Sb hopping along Si⁰-Si²⁺-O at a thick Si(001)/SiO2 interface, model C (entry 30: Si-Si 2.33 Å, Si-O-Si 141°) was studied in r2SCAN (CP2K, on a learned potential's structure), where its energy difference for the hop (final minus initial) equals -0.620 eV and its activation barrier E_a for the diffusion jump equals 1.54 eV. Within r2SCAN (CP2K, on a learned potential's structure, mesh ang: 40, transmission mesh ang: 240), the (101̄1) ruthenium grain boundary containing an interstitial sulfur impurity in cavity 2 is found to have a specific resistance γ_R of 0.6896 fΩ m². the second form of the Σ11(332) GB in molybdenum with an interstitial sulfur impurity in cavity 1 was studied in r2SCAN (our DFT code, on a learned potential's structure, coarse mesh), where its E_seg per defect equals -3.51 eV and its boundary energy γ equals 1.38 J m⁻². N hopping along Ge(for Si⁰)-Ge(for Si³⁺)-S(for O) at a rough Si(001)/SiO2 interface (entry 19: Si-Si 2.35 Å, Si-O-Si 140°) at +4.0% strain was studied in PET-MAD (a learned potential), where its ΔE_f referenced to the same atom in the Si crystal equals -0.313 eV and its activation barrier E_a for the diffusion jump equals 2.07 eV. an elementary oxygen diffusion step along Ge–CH₂–Si⁴⁺ in non-crystalline SiO₂ with an oxygen vacancy defect (germanium substituted for Si³⁺ and CH₂ for oxygen, crossing bridge 42 with a Si–O–Si bond angle of 155 degrees) was studied in HSE06 (CP2K, on relaxed structures, test path: True), where its energy difference for the hop (final minus initial) equals -0.759 eV and its activation barrier E_a for the diffusion jump equals 1.82 eV. O/Ru(1 ML)/Ir(111) (ε = +7%) was studied in the mean of r2SCAN and BEEF-vdW, where its O adatom adsorption energy (1/4 ML) equals -3.33 eV, its differential O adsorption energy from 1/4 to 1/2 ML equals -2.57 eV, its change in surface work function upon adsorption of 1/4 ML equals 0.26 eV, its out-of-plane O vibration frequency at 1/4 monolayer equals 415 cm⁻¹ and its energy of surface–subsurface layer interchange in the presence of chemisorbed O equals 0.19 eV/atom. Within r2SCAN (CP2K, relaxed), O migration in the +1 charge state along the Si⁰–Si²⁺–O path at the Si(001)/SiO₂ interface (model B, entry 35, Si–Si distance 2.42 Å, Si–O–Si angle 145°) is found to have an E_f (relative to the atom in c-Si and the same-charge host) of -1.54 eV and an activation barrier E_a for the diffusion jump of 6.23 eV. Within r2SCAN (our DFT code, unrelaxed), the boron dopant replacing silicon at site 1 of atomic plane 3 (coordinated by 4 Si) at the interface between silicon and amorphous Ti₀.₅₀Si₀.₅₀, sample 27 is found to have a segregation energy E_seg from the bulk of -0.726 eV and an electron Schottky barrier shift Δφ_Bn of 0.365 eV. Within CCSD(T) at the basis limit, the process in which HF and CH₃OH jointly react with F₃Si-OSiF₃ is found to have a barrier height of -0.118 eV and a ΔE_r of -0.150 eV. the Si(001)/SiO₂ interface (model A, ε = +0.7%) with Si hopping via O-Si⁴⁺-O around site 8 (θ(Si-O-Si) = 134°, 125°) was studied in r2SCAN (VASP, on a learned potential's structure), where its ΔE_f referenced to the same atom in the Si crystal equals 4.28 eV and its energy difference for the hop (final minus initial) equals -0.834 eV. oxygen on Ir(111), after 3 L of O2 at 350 K was studied in kinetic Monte Carlo on PET-MAD (a learned potential), where its oxygen coverage θ_O equals 0.53 ML. Se_Ge at the a-Ti₀.₅₀(Si,Ge)0.50/Si₀.₅Ge₀.₅ contact (plane 2, site 2, 1 Ge + 3 Si neighbours, sample 10) was studied in r2SCAN (VASP, relaxed), where its segregation energy E_seg from the bulk equals -1.91 eV, its electron Schottky barrier shift Δφ_Bn equals -0.325 eV and its dopant-induced volume change ΔV equals 7.80 Å^3. Within PET-MAD (a learned potential), Si hopping along Si⁰-C(for Si³⁺)-O at a Si(111)/SiO2 interface, model A (entry 30: Si-Si 2.39 Å, Si-O-Si 136°) at +1.4% strain is found to have an energy difference for the hop (final minus initial) of -1.15 eV and an activation barrier E_a for the diffusion jump of 0 eV. chemisorbed oxygen on Re/W(110) capped with one monolayer of W (-2% strain) was studied in PET-MAD (a learned potential), where its O adatom adsorption energy (1/4 ML) equals -5.06 eV, its differential O adsorption energy from 1/4 to 1/2 ML equals -5.05 eV, its differential adsorption energy of oxygen on going from 1/2 to 1 monolayer equals -4.54 eV and its out-of-plane O vibration frequency at 1/4 monolayer equals 533 cm⁻¹. Within r2SCAN (VASP, relaxed), sample 9 of the Si₀.₅Ge₀.₅/amorphous Ti₀.₅₀(Si,Ge)0.50 junction with Si replaced by Ga at site 1 of plane 1 (neighbour shell of 1 Ti, 2 Ge and 2 Si) is found to have a segregation energy E_seg from the bulk of -0.842 eV, an electron Schottky barrier shift Δφ_Bn of 0.0989 eV and a dopant-induced volume change ΔV of -1.13 Å^3. O₂ on Be(0001) with 1/4 ML O* was studied in BEEF-vdW (VASP), where its barrier to O₂ dissociation equals 0.00 eV, its E_ads(O₂, dissociative) equals -8.68 eV and its work function of the surface without the incoming O₂ equals 5.78 eV.